monoclinic Pd₂Co₆Fe (space group #12) was studied in MACE-MPA-0 (machine-learned potential), where its enthalpy of formation equals 0.06 eV per atom.
Within GAM, the (010) face of α-PbO₂ (space group #60) (14.8 Å thin film) is found to have a CBM depth below vacuum of 6.95 eV.
Within HSE06, orthorhombic Pb₂Nb (space group #70) is found to have a N(E) within ~0.4 eV of EF of 0.441 states/eV per atom.
Within MS-PBEl, the (11-20) surface of Sr2Zn2GeSn (space group P-6m2) (8.9 Å film) is found to have an ionization energy of 3.39 eV.
Within r2SCAN, the (10-10) face of rhombohedral InZnPd₄Sc₂ (space group #166) (6.5 Å thin film) is found to have a N(E) within ~0.2 eV of EF of 0.505 states/eV per atom.
Within PBEsol, Mo substituting for Sb in Y6Sb2As3Te (space group P-1) (1 in 6) is found to have a length of lattice vector a of 4.112 angstrom, a b lattice parameter of 8.487 angstrom, a unit-cell edge length c of 9.452 angstrom and a change in cell volume per atom of -0.870 %.
Al-site Ga (site 3 of 3) in tetragonal Al₃Ni₄Hf (space group #123) (1 out of 12) was studied in r2SCAN, where its length of lattice vector a equals 4.163 angstrom, its unit-cell edge length c equals 5.944 angstrom, its mean dopant-site bond length (CN = 8) equals 2.508 angstrom and its change in cell volume per atom equals 0.115 %.
The (101) face of tetragonal Sn₄In₂PdSr₂ (space group #139) (22.7 Å thin film) was studied in vdW-DF-C09, where its vacuum work function equals 3.59 eV.
Within r2SCAN, tetragonal Cu₂Al₂Rh (space group #83) is found to have a N(E) within ~0.4 eV of EF of 0.346 states/eV per atom.
Sc-site vanadium in AlB2-type ScB₂ (1 out of 8) was studied in PBEsol, where its N(E) within ~0.4 eV of EF equals 0.260 states/eV per atom.
Pt3Cu2 (space group P4/m) was studied in PBEsol, where its cell volume per atom equals 13.7 A^3/atom.
rhombohedral Sn₄AuCo₂ (space group #166) was studied in PBEsol, where its N(E) within ~0.4 eV of EF equals 0.576 states/eV per atom.
Within PBEsol, Mo substituting for V in KVCl6 (space group F-43m) (1 in 4) is found to have a total magnetic moment per cell of 1 Bohr magnetons and a largest local magnetic moment (spin contribution) of 0.374 Bohr magnetons.
The (11-20) face of trigonal CaCsSbCl₆ (space group #149) (10.5 Å thin film) was studied in HSE12, where its CBM depth below vacuum equals 3.05 eV.
Cr substituting for B in AgBC4N4 (space group P-43m) (1 in 4) was studied in r²SCAN+rVV10, where its ΔE_sub equals 3.42 eV.
Within WC, Ta-site Hf in orthorhombic Au₅Ta (space group #38) (1 out of 6) is found to have a N(E) within ~0.4 eV of EF of 0.497 states/eV per atom.
Within PBEsol, Ni-site Mn (next to 1 Ge, 3 Ni, 6 Ru and 4 Si) in trigonal Ni₅Ru₂Ge₂Si₂ (space group #156) (1 out of 15) is found to have a N(E) within ~0.4 eV of EF of 0.633 states/eV per atom, a spin polarization around the Fermi energy of -8.93 %, a total magnetic moment per cell of 3.294 Bohr magnetons and a largest local magnetic moment (spin contribution) of 2.416 Bohr magnetons.
tetragonal Sn₂InAg (space group #123) was studied in PBEsol (remark: without LO-TO splitting), where its highest optical phonon frequency at Γ equals 112 cm-1.
Within SCAN+rVV10, monoclinic CrAgO₃F (space group #12) is found to have a calculated band-gap energy of 1.94 eV.
Within PBEsol, Ta-site Cr in monoclinic Ta₂Zn₃O₈ (space group #15) (1 out of 4) is found to have a ΔE_sub of 4.57 eV.
Within HSE06, monoclinic Cs₄Sb₂O₅ (space group #8) is found to have a length of lattice vector a of 10.84 angstrom, a b lattice parameter of 7.009 angstrom, a unit-cell edge length c of 8.210 angstrom, a volumetric mass density of 4.611 g cm⁻³, a nearest-neighbor distance averaged over all atoms of 2.334 angstrom and a conventional-cell β of 99.14 °.
Within HSE06, the (11-20) face of hexagonal GaBa (space group #194) (8.4 Å thin film) is found to have a calculated band-gap energy of 0.00 eV.
Within PBEsol, a neutral Sn vacancy (site 1 of 3) in Sr2AuCu3Sn4 (space group P-4m2) (30-atom cell, from the pure elements) is found to have a ΔEf of 1.47 eV.
Bi substituting for Cr in L12 CrPt3 (space group Pm-3m) (1 in 8) was studied in BEEF-vdW, where its N(E) within ~0.4 eV of EF equals 1.091 states/eV per atom, its spin polarization around the Fermi energy equals 55.19 % and its largest local magnetic moment (spin contribution) equals 2.918 Bohr magnetons.
A neutral Ir vacancy in orthorhombic Ni₃IrSi₂ (space group #26) (24-atom cell, μi = μi(pure element)) was studied in r2SCAN, where its ΔEf equals 1.33 eV.
The (10-10) face of rhombohedral Cu₂Sb₃ (space group #167) (8.1 Å thin film) was studied in PBEsol (remark: doubtful: the cells may differ in a second way, such as a distortion that only some of them made, so their differences needn't come from the stated change), where its vacuum work function equals 4.46 eV.
V substituting for Pd in MoSi2-type Ti2Pd (space group I4/mmm) (1 in 9) was studied in r²SCAN+D3(BJ)-ATM, where its ΔE_sub equals 1.49 eV.
Ca-site Sb in cubic TaCa₆O₈ (space group #225) (Sb doping level: 16.7%) was studied in optB88-vdW, where its N(E) within ~0.4 eV of EF equals 0.006 states/eV per atom.
Within LDA, trigonal CuYMgP₂ (space group #156) is found to have a calculated highest occupied to lowest unoccupied eigenvalue gap of 0.172 eV.
Within PET-MAD-S 1.6 (machine-learned potential), the (11-20) face of hexagonal In₂PAs (space group #187) (7.7 Å thin film) is found to have a surface energy γ of 0.35 J/m².
The (100) surface of Hg2ZnSTe2 (space group I-4m2) (8.7 Å film) was studied in mBEEF, where its CBM depth below vacuum equals 4.61 eV.
Within HSE06, the (100) surface of BaScSn (space group P4/nmm) (7.4 Å film) is found to have a vacuum work function of 3.03 eV.